When Cu2YLaO4 [#164] is calculated with GW (G0W0@r2SCAN), the theoretical E_g is 3.7 eV.
We ran rVV10 on WSeTe [#6] and found that its theoretical E_g is 0.9 eV.
We ran vdW-DF2 on Cu4RhCa [#216] (with the lattice vectors of CaAgCu4) and found that its theoretical E_g is 0.0 eV.
We ran r²SCAN on In2ScN3 [#164] (-2.25% (0001) biaxial strain) and found that its theoretical E_g is 1.7 eV.